Calculated properties

DFT (LDA) run on NiRh3 (P-6m2, hexagonal) finished: theoretical band gap = 0.00 eV